Crystal, Space group, System, Method, Remark, Result
Sr2V2O7, -, "slab cut parallel to the (110) plane, thickness t ≈ 12 Å (ordered-cell indices), S substitution at the outermost O sites", DFT (PBEsol), -, calculated energy gap 2.35 eV
gamma-WO3, -, "Lu atom occupying a W lattice site (site 2 of 2), on 1 of 8 sublattice sites", r2SCAN meta-GGA, doubtful, substitution energy E_sub 3.74 eV
Pt2In3, P-3m1, "(0001) surface, 11.1 Å film", DFT-LDA, -, density of electronic states g(E) within roughly 0.2 eV on either side of the Fermi level 0.351 states/eV per atom
Pb4SSe2Te, "R3m, #160", "(11-20) facet, 4.3 Å thick film", HSE03, -, ionization potential 5.10 eV
Zr4FeRu3Co16, "P-43m, #215", -, SOGGA11, -, magnetic moment 1.10 μB per atom
W3SeS4Te, "Cm, #8", -, r2SCAN+D3(BJ), -, average distance from Se to its 3 nearest neighbors 2.540 Å; average distance from S to its 3 nearest neighbors 2.406 Å
Sr4PdZn3, "Pmm2, #25", "neutral Zn monovacancy (site 3 of 3), 32 atoms per supercell, pure elements as reference", PET-OMAD-S (machine-learned potential), -, ΔEf 0.60 eV
SnAs, "P6_3/mmc, #194", "(10-10) facet, 13.7 Å thick film", PBEsol+D3(BJ), doubtful: it includes the strain energy of another functional's geometry, surface formation energy 0.89 J/m2
L10 NiFe, "P4/mmm, #123", "vanadium atom occupying a Ni lattice site, 6.25% V-doped", r2SCAN meta-GGA, doubtful, cell parameter a 2.523 Å; cell parameter along the c axis 3.536 Å; average of the 12 shortest interatomic distances from the doping site 2.553 Å; ΔV/V (per-atom volumes) 0.929 %
IrRhPt4Al8, "P2/m, #10", -, SG4, -, density of electronic states g(E) within roughly 0.4 eV on either side of the Fermi level 0.161 states/eV per atom; energy relative to the composition-weighted average of RhPt2Al4 and IrPt2Al4 in their R-3m forms 0.318 meV/atom
CsTiSeS2, P-1, "(100) surface, 16.1 Å film", AM05, doubtful: it includes the strain energy of another functional's geometry, surface formation energy 0.26 J/m2
CrRh3, "I4/mmm, #139", "(100) facet, 5.6 Å thick film", TASK, doubtful, density of electronic states g(E) within roughly 0.2 eV on either side of the Fermi level 1.010 states/eV per atom; spin polarisation in the vicinity of the Fermi level 39.35 %; largest local magnetic moment (spin contribution) 3.820 μB
CaCu4Zn4, "I4/m, #87", "(101) facet, 15.1 Å thick film", HSE03, -, density of electronic states g(E) within roughly 0.2 eV on either side of the Fermi level 0.346 states/eV per atom
Ga4Al3N7, Cm, -, r2SCAN meta-GGA, -, calculated largest energy gap near the Fermi level 3.152 eV; calculated HOMO-LUMO energy gap ΔEHL 3.152 eV
La2PbCl2, "P-3m1, #164", "neutral Cl self-interstitial, 30 atoms per supercell, pure elements as reference", rVV10, -, ΔEf -2.44 eV
TiNb3CN3, "R3m, #160", "(11-20) facet, 4.6 Å thick film", r2SCAN meta-GGA, -, E_vac − EF 3.75 eV